DFT results

According to r2SCAN, MgCdZn2S4 (P3m1) (-0.75% biaxial strain in the (0001) plane) has a lattice strain perpendicular to the (0001) planes of 0.542 %.
At the MACE-MPA-0 (machine-learned potential) level, Ni7Si4 (P-6m2) (+0.5% biaxial strain in the (0001) plane) shows a strain energy Es of 0.788 meV atom⁻¹ and a half-trace of the in-plane stress tensor (compression negative) of 2.167 GPa.
At the PBE level, WTiO4 (Cmmm) shows a longest center-to-vertex distance in the O coordination polyhedron of 2.035 angstrom.
At the rev-vdW-DF2 level, CuFeSeTe (Pmm2) (in the unit cell of MnFeSeTe) shows a total magnetic moment per atom of 0.6 μB/atom.
At the PBE level, Ba2ZrTaO6 (P4/mmm) shows a density of electronic states g(E) within roughly 0.2 eV on either side of the Fermi level of 0.199 states/eV per atom, an arithmetic mean of the Voigt and Reuss shear moduli of 89.95 GPa, a Hill-averaged Young's modulus of 227.6 GPa, a single-crystal elastic constant C11 of 316.2 GPa, a single-crystal elastic constant C12 of 87.47 GPa and a single-crystal elastic constant C13 of 84.88 GPa.
According to HSEsol, YGaN2 (P4/mmm) has a theoretical bandgap of 0.0 eV.
According to PBE+SOC, rock-salt PbTe (Fm-3m) (remark: doubtful: the gap is so narrow that the bands may be crossed or inverted) has a theoretical smallest direct gap of 0.129 eV. In the lab, it shows a smallest direct gap of 0.32 eV (rocksalt, 300 K).
According to MACE-MPA-0 (machine-learned potential), δ-WN (uniaxially strained by -1.5% along [11-20]) has a min. optical phonon freq. at Γ (imag. as negative) of 474.8 cm-1.
According to GFN1-xTB (tight binding), ordered AlP0.8As0.2 (R3m) has a K0 of 69 GPa.
At the MACE-MPA-0 (machine-learned potential) level, ordered Mg0.4Zn0.6O (Imm2) (uniaxially strained by -4.5% along [100], zero transverse strain) shows a strain energy Es of 17.24 meV atom⁻¹ and an applied uniaxial stress (σ > 0 for tension) of -10.19 GPa.
At the LDA level, La3Ti2AlO9 (P4/mmm) (under biaxial strain of +2% in the (100) plane) shows a density of electronic states g(E) within roughly 0.4 eV on either side of the Fermi level of 0.267 states/eV per atom.
At the PBEsol level, Mg4SnSiO8 (P3m1) (+0.5% uniaxial strain along [0001]) shows a min. optical phonon freq. at Γ (imag. as negative) of 96.12 cm-1, a one-third of the trace of the high-frequency dielectric tensor of 3.248, a n∞ (orientational average) of 1.802 and a refractive index difference ne − no of 0.067.
At the LDA level, FeCo9 (Amm2) shows a total magnetic moment per atom of 1.6 μB/atom.
According to PBE, Al3NP2 (P3m1) (+1.5% biaxial strain in the (0001) plane) has a lattice strain perpendicular to the (0001) planes of -0.702 %.
According to GFN1-xTB (tight binding), MoSeS (P-6m2) (remark: doubtful: it relaxed to a cell whose proportions differ from the given one's by over 8%) has an effective mass of electrons of 1.37 m_0.
At the MACE-MPA-0 (machine-learned potential) level, Hf2V2CN3 (C2/m) (under biaxial strain of +3% in the (100) plane) shows a strain energy Es of 23.06 meV atom⁻¹ and a half-trace of the in-plane stress tensor (compression negative) of 11.35 GPa.
According to LDA, CdI2-type FeI2 has a total magnetic moment per atom of 1.3 μB/atom.
According to PBE, Ni3Zn3Sn2 (Pmm2) (-1% uniaxial strain along [001]) has a density of electronic states g(E) within roughly 0.2 eV on either side of the Fermi level of 0.447 states/eV per atom, a strain energy Es of 0.183 meV atom⁻¹ and an applied uniaxial stress (σ > 0 for tension) of -0.171 GPa.
At the PBEsol level, an atomically thin sheet of Zr2HfSnTe8 (+0.8% in-plane biaxial strain) (remark: doubtful) shows a density of electronic states g(E) within roughly 0.2 eV on either side of the Fermi level of 0.318 states/eV per atom.
At the PBEsol level, Pt2CdSe3 (P-3m1) shows a volume of 20 Å^3/atom.
At the HSE06@PBE level, WSTe (R3m) (+1% biaxial strain in the (0001) plane) shows a theoretical bandgap of 0.8 eV.
According to LDA, Cd2SSe (R-3m) has a K0 of 81 GPa.
According to mBJ, ordered Sc0.5Ga0.25Al0.25N (R3m) has an effective mass of electrons of 0.54 m_0.
At the PBE level, HfTaNb2N4 (P3m1) (P3m1 atomic arrangement with 10% mixed pairs) (remark: doubtful: the average over energy may be far from the value at the Fermi level itself, and can even change the other way) shows a density of electronic states g(E) within roughly 0.4 eV on either side of the Fermi level of 0.260 states/eV per atom.